Calculated properties

| Formula | Space group | experiment | Theory | Shear modulus μ [GPa] | Young's modulus E [GPa] | Poisson's ratio (μ) | ρ [g/cc] | Incompressibility K [GPa] | Universal elastic anisotropy index |
|---|---|---|---|---|---|---|---|---|---|
| trigonal SnZnTeO6 | #163 | - | r2SCAN | 96.6 | 248 | 0.28 | 6.74 | 191 | 0.26 |
| orthorhombic intermetallic Sc3Ir4Ga | #47 | - | r2SCAN | 84.4 | 221 | 0.31 | 12.8 | 193 | 0.30 |
| rhombohedral LaSrAsTe | #160 | - | r2SCAN+rVV10 | 31.5 | 78.2 | 0.24 | 5.39 | 50.2 | 0.72 |
| cubic intermetallic Ta15Ru | #221 | - | r2SCAN | 59.2 | 162 | 0.37 | 16.5 | 211 | 0.00 |
| orthorhombic intermetallic Cr2Ni3Pt3 | #47 | - | r2SCAN | 96.8 | 250 | 0.29 | 13.7 | 200 | 0.50 |
| tetragonal yttrium scandium silicide YScSi | #139 | - | r2SCAN | 55.8 | 135 | 0.21 | 3.91 | 76.9 | 0.21 |
| monoclinic InKP2S7 | #5 | InKP2S7 (phase not stated): density = 2.686 g/cm³ (single crystal, calculated from X-ray cell) | r2SCAN | 8.4 | 21.9 | 0.31 | 2.59 | 16.3 | 5.5 |
| tetragonal intermetallic SrLaY2Co | #123 | - | r2SCAN | 22.8 | 56.4 | 0.24 | 4.61 | 35.6 | 0.08 |
| orthorhombic thallium silver sulfide TlAgS | #62 | - | r2SCAN | 10.7 | 29.1 | 0.36 | 7.84 | 29.4 | 1.6 |
| monoclinic Sc6Sb3As2Se | #12 | - | r2SCAN | 50.3 | 125 | 0.24 | 5.23 | 79.3 | 0.52 |
| trigonal intermetallic Sr6Pt2Ag | #162 | - | r2SCAN | 10.9 | 28.4 | 0.30 | 4.74 | 24.2 | 0.02 |
| Cu2Au2Ga | C2/c | - | r2SCAN | 27.1 | 76.5 | 0.41 | 13.4 | 142 | 1.3 |
| cubic intermetallic Y2IrZn | #225 | - | r2SCAN | 40.0 | 106 | 0.33 | 8.64 | 101 | 0.02 |
| monoclinic cobalt rhodium germanide CoRh2Ge4 | #12 | - | r2SCAN | 58.9 | 153 | 0.30 | 8.21 | 124 | 1.1 |
| Ta3Sn | Pm-3n | - | r2SCAN | 37.6 | 106 | 0.41 | 14.8 | 191 | 2.7 |
| KCd4V3O12 | Cc | density = 4.95 g/cm³ (distorted scheelite type, single crystal) | r2SCAN | 23.3 | 64.5 | 0.38 | 4.94 | 92.7 | 3.0 |
| orthorhombic NaGe3P3 | #26 | - | r2SCAN | 20.2 | 50.4 | 0.24 | 3.48 | 30.1 | 2.1 |
| monoclinic AuKBr2Cl2 | #15 | - | r2SCAN+rVV10 | 6.7 | 17.6 | 0.32 | 4.54 | 16.7 | 3.2 |
| CrTiWO6 | P42nm | - | r2SCAN+U | 118 | 305 | 0.29 | 6.62 | 241 | 1.2 |
| hexagonal intermetallic Ti2PtCuGa2 | #187 | - | r2SCAN | 72.8 | 188 | 0.29 | 9.12 | 149 | 0.27 |
| orthorhombic intermetallic Ca3Ag2Au2 | #65 | - | r2SCAN | 12.8 | 35.2 | 0.38 | 7.09 | 46.6 | 3.2 |
| tetragonal intermetallic Ta2CrRu | #123 | - | r2SCAN | 117 | 305 | 0.30 | 14.1 | 257 | 0.41 |
| Cu6InSn | Pmm2 | - | r2SCAN | 44.5 | 119 | 0.34 | 9.17 | 123 | 0.28 |
| C8H12ClCu | P-1 | - | r2SCAN+rVV10 | 4.8 | 12.4 | 0.30 | 1.69 | 10.0 | 2.6 |
| PdBi | P63/mmc | density = 11.88 g/cm³ (sobolevskite, X-ray density) | r2SCAN | 26.0 | 71.7 | 0.38 | 11.6 | 99.9 | 0.92 |
| cubic Zn2Ge3O8 | #212 | density = 5.72 g/cm³ (ordered spinel, X-ray density) | r2SCAN | 66.2 | 175 | 0.32 | 5.71 | 163 | 0.96 |
| tetragonal ZnNdSbO | #129 | - | r2SCAN | 29.0 | 76.4 | 0.32 | 6.93 | 68.0 | 1.6 |
| monoclinic NiCu2GeO4 | #10 | - | r2SCAN+U | 66.2 | 176 | 0.33 | 6.21 | 160 | 2.4 |
| MgRhZn2 | I4/mmm | - | r2SCAN | 46.1 | 123 | 0.33 | 7.51 | 121 | 3.4 |
| tetragonal intermetallic La2Cu4Ga3Al | #115 | - | r2SCAN | 39.7 | 104 | 0.31 | 6.94 | 92.6 | 0.56 |
| ZrRhCuIn | F-43m | - | r2SCAN | 45.2 | 123 | 0.37 | 9.22 | 154 | 0.96 |
| monoclinic yttrium scandium zirconium sulfide YSc2ZrS4 | #10 | - | r2SCAN | 55.3 | 142 | 0.29 | 4.46 | 112 | 2.5 |